First-principles data

Crystal & Symmetry & System & Functional & Remark & Surface energy γ [J/m²] \\
\hline
AuSn8W7O32 & P1 & (01-1) surface & DFT-r2SCAN & perhaps lowered by a distortion & 0.4 \\
HfTa$_{2}$GeC$_{2}$(10$\bar{1}$0) surface & P6$_{3}$/mmc, No. 194 & - & DFT-r2SCAN & - & 2.0 \\
Ga$_{2}$VO$_{4}$(211) surface & Imma, No. 74 & - & DFT-r2SCAN & - & 1.0 \\
Sr2YAg5S6 & C2/m & (20-1) surface & DFT-r2SCAN & - & 0.6 \\
Ce$_{2}$FeRu$_{3}$(02$\bar{2}$1) surface & R$\bar{3}$m, No. 166 & - & r²SCAN+rVV10 & perhaps lowered by a distortion & 1.8 \\
Y$_{12}$Cu$_{5}$In(111) surface & Immm, No. 71 & - & DFT-r2SCAN & - & 1.2 \\
ZrOs(211) surface & Pm$\bar{3}$m, No. 221 & - & DFT-r2SCAN & - & 2.7 \\
Pt2MnSi & Pnma & (101) surface & DFT-r2SCAN & - & 1.4 \\
Ga$_{16}$Al$_{16}$BiAs$_{31}$(100) surface & Fmm2, No. 42 & - & DFT-r2SCAN & - & 0.8 \\
K3BiTe3 & P213 & (310) surface & r²SCAN+rVV10 & - & 0.3 \\
CsDyBeTe$_{3}$(010) surface & Cmcm, No. 63 & - & DFT-r2SCAN & - & 0.2 \\
Sr$_{3}$Pd$_{7}$B$_{2}$(0001) surface & R$\bar{3}$m, No. 166 & - & DFT-r2SCAN & - & 1.0 \\
Zr3C2 & Fddd & (013) surface & DFT-r2SCAN & - & 1.9 \\
ferroelectric LiNbO$_{3}$(02$\bar{2}$1) surface & - & - & DFT-r2SCAN & - & 1.2 \\
Nb5Te4 & I4/m & (120) surface & DFT-r2SCAN & perhaps lowered by a distortion & 0.4 \\
Zr$_{3}$Ge(120) surface & P4$_{2}$/n, No. 86 & - & r²SCAN+rVV10 & - & 2.0 \\